First-principles data

InGaZnO4 (P2/m, #10), tungsten–vacancy complex (W_In–V_In), Ga and Zn ordered in rows, charge +2, spin 1, on the In site with 6 O at a mean 2.19 Å and the In site with 6 O at a mean 2.19 Å, about C2 symmetry, nucleus: Zn with 5 O at 1.95 to 2.18 Å, 2.04 Å from the atom with the most spin, mean of 2 alike by DD-PBE0 on HSE06 geometries → quadrupole coupling eQVzz/h of ⁶⁷Zn 8.90 MHz, net spin on the atom (in its Voronoi cell) 0.011 electrons
an isolated pair of neutral Rb and Lu atoms, lowest electronic state found by scalar-relativistic r2SCAN → energy of the next electron configuration found above the lowest (1.8 Å apart) 0.04 eV, energy of the next electron configuration found above the lowest (2 Å apart) 0.16 eV, energy of the next electron configuration found above the lowest (2.2 Å apart) 0.37 eV, energy of the next electron configuration found above the lowest (2.4 Å apart) 0.49 eV, energy of the next electron configuration found above the lowest (2.6 Å apart) 0.51 eV, energy of the next electron configuration found above the lowest (2.8 Å apart) 0.47 eV
coherent epitaxial Mo film on Nb(110), 3-layer film by r2SCAN+rVV10 → work function 4.50 eV, shortest distance from the first layer to substrate Nb 2.75 Å, Bader charge per atom of the first layer -0.21 e, magnitude of the top layer's Hirshfeld spin moment per atom 0.00 μB, top layer's d-band centre relative to the Fermi level -0.11 eV
Mg2Ni3Si (R-3m, #166), geometry optimized at the r²SCAN level by DFT (PBEsol) → ballistic conductance per area (across the (0001) plane) 0.662 ×10¹⁵ S/m², ballistic conductance per area (across the (10-10) plane) 0.330 ×10¹⁵ S/m², ballistic conductance per area (across the (11-20) plane) 0.323 ×10¹⁵ S/m², ballistic conductance per area (across the (10-11) plane) 0.350 ×10¹⁵ S/m²
diamond cubic Si (Fd-3m), vacancy of Si next to interstitial Cl, in its lowest form at each charge by DFT (r2SCAN) → relaxation volume (charge +2, Fermi level at the valence band top) 11.4 Å³, relaxation volume (charge +2, Fermi level at the conduction band bottom) 5.7 Å³, slope of the formation energy with tensile biaxial strain in the (001) plane (charge +2, Fermi level at the valence band top, minimum over orientations) -100 meV/%, slope of the formation energy with tensile biaxial strain in the (001) plane (charge +2, Fermi level at the valence band top, maximum over orientations) -62 meV/%, slope of the formation energy with tensile strain under uniaxial stress along [110] (charge +2, Fermi level at the valence band top, minimum over orientations) -46 meV/%, slope of the formation energy with tensile strain under uniaxial stress along [110] (charge +2, Fermi level at the valence band top, maximum over orientations) -12 meV/%
gas-phase reaction Al(CH3)ClF → AlF + CH3Cl by rev-vdW-DF2//PBE0-D3(BJ) (remark: the same calculation in ωB97M-V missed its lab check on main-group barriers; a bond opens before this saddle, over an unknown barrier) → activation enthalpy at 298 K (one step) 376.5 kJ/mol
amorphous multicomponent oxide with In, Ga and Zn cations in a mole ratio of 1:3:2, H on metal at an O vacancy holding two H (charge 0) by HSE06 on r2SCAN geometries (remark: such values missed their lab check, which had only other elements; a learned potential made the glass; some sites aren't minima in HSE06; some sites include a lasting rearrangement of the glass) → size of the quadrupole coupling C_Q of ²H (mean over 12 sites) 0.076 MHz, size of the quadrupole coupling C_Q of ²H (lowest of 12 sites) 0.041 MHz, size of the quadrupole coupling C_Q of ²H (highest of 12 sites) 0.102 MHz, scatter (1σ) of the size of the quadrupole coupling C_Q of ²H (over 12 sites) 0.017 MHz
Ge vacancy close to the interface of a Si0.75Ge0.25 epilayer pseudomorphically strained to Si(001), 7.6 Å into the Si0.75Ge0.25 from interface 1, at a site bonded to 2 Ge + 2 Si, Fermi level at the VBM of Si0.75Ge0.25, against Ge by HISS (remark: one site in one model; not checked against measurements) → formation energy (charge +2) 4.16 eV, formation energy (charge +1) 4.08 eV, formation energy (charge 0) 4.19 eV, formation energy (charge -1) 4.80 eV
gaseous AsF5, name: arsenic pentafluoride by ωB97M-V//ωB97X-D3(BJ) (remark: unsure, as CCSD(T) disagrees; the double hybrid and the other functionals disagree) → vertical ionization energy 15.32 eV
the gas-phase reaction WOCl4 → WCl4 + O by CCSD(T)//PBE0-D3(BJ) (remark: not checked against measurements) → reaction enthalpy at 298 K 593.8 kJ/mol
amorphous multicomponent oxide with In, Ga and Zn cations in a mole ratio of 1:1:2, Ga atom (neighbours O at 1.80, 1.83 and 1.87 Å; nearest metal Zn at 2.75 Å; 1.88 Å from the defect) with the most spin in its sphere at an O vacancy (charge +1; the missing O was bonded to 1 In, 1 Ga and 2 Zn; nearest metals Zn at 1.8 Å, Ga at 1.9 Å, In at 2.2 Å, Zn at 2.4 Å and In at 3.4 Å) by HSE06 on r2SCAN geometries (remark: not checked against measurements; a learned potential made the glass; it may ionize in a larger cell; this method's Ga and In couplings were 30 to 70% too small in two measured radicals; the isotropic part lacks core polarization; this form is never the stable one in HSE06) → isotropic ⁶⁹Ga hyperfine coupling 949 MHz, principal ⁶⁹Ga hyperfine value (smallest in size) 893 MHz, principal ⁶⁹Ga hyperfine value (middle in size) 896 MHz, principal ⁶⁹Ga hyperfine value (largest in size) 1058 MHz
hexagonal Pd2Ge (P-62m), r2SCAN structure by r2SCAN with spin–orbit coupling + Boltzmann transport with a constant mean free path (remark: not checked against measurements) → transverse orbital magnetoresistance Δρ/ρ (averaged over three axes, with field times mean free path at 100 T nm) 2.3 %, transverse orbital magnetoresistance Δρ/ρ (averaged over three axes, with field times mean free path at 1000 T nm) 54 %, longitudinal orbital magnetoresistance Δρ/ρ (averaged over three axes, with field times mean free path at 100 T nm) 0.70 %, longitudinal orbital magnetoresistance Δρ/ρ (averaged over three axes, with field times mean free path at 1000 T nm) 13 %
AlN (P63mc, #186), wurtzite, [0001] tension at a fixed hydrostatic pressure of 8 GPa, other stress components relaxed, stress and strain relative to the hydrostatic state by DFT (r2SCAN) → distance between the Al-N neighbours that the load stretches most (at 12.5% tensile strain) 2.043 Å, distance between the Al-N neighbours that the load stretches most (at 15% tensile strain) 2.103 Å, distance between the Al-N neighbours that the load stretches most (at 17.5% tensile strain) 2.182 Å, distance between the Al-N neighbours that the load stretches most (at 20% tensile strain) 2.276 Å, distance between the Al-N neighbours that the load stretches most (at 22.5% tensile strain) 2.401 Å
the gas-phase dissociative electron attachment e⁻ + RuH2(CO)4 → RuH2(CO)3⁻ + CO by B2GP-PLYP-D3(BJ)//ωB97X-D3(BJ) (remark: not checked against measurements) → thermochemical threshold energy at 0 K -0.09 eV
gaseous Ta(NH2)4, name: tetraamidotantalum by ωB97M-V//ωB97X-D3(BJ) (remark: the ion is at best metastable) → Ta 5d share of the extra electron's orbital in the relaxed anion 64 %, Ta 6s share of the extra electron's orbital in the relaxed anion 31 %, root-mean-square radius of the extra electron's orbital in the relaxed anion 1.9 Å
SiBr* on Si-terminated TaSi2(10-12) by RPBE//rev-vdW-DF2 (remark: the same calculation in rev-vdW-DF2 missed its lab check) → formation energy (against SiH4(g), HBr(g) and H2(g)) -1.11 eV